First-principles data

Crystal  Space group  Case  Method  two-signed thermoelectric power at T = 900 K [μV/K]
BiGeTe₃  Cmc2₁  temperature: 900, bands: hse06, doping: 20  Boltzmann transport in two models of scattering (r²SCAN's bands fitted to HSE06's, with spin-orbit coupling)  0.0